FeNi₄Al₃ [Cmmm, #65] was studied in DFT-r2SCAN (remark: not the ground state; doubtful: the cell and its end members may not have kept one structure), where its energy relative to the composition-weighted average of Fe₅Al₃ and Ni₅Al₃ in their Cmmm forms equals -29.02 meV/atom.